DFT results

formula; space group; system; theory; remark; result
rhombohedral AlGa3O6; R-3, No. 148; Si_Al, growth conditions most conducive to defect formation; r²SCAN with HSE06 band edges; further charges may be stable; "formation energy (charge +1, Fermi level at VBM) -2.64 eV; formation energy (charge 0, Fermi level at VBM) 2.61 eV"
AgGa3As2Se2; P-4m2; Mg on Ga's site, site 2f at 0.5 0.5 0.26, in the growth that favours it most; r²SCAN with HSE06 band edges; -; "formation energy (charge 0, Fermi level at VBM) 1.22 eV; formation energy (charge -1, Fermi level at VBM) 1.27 eV"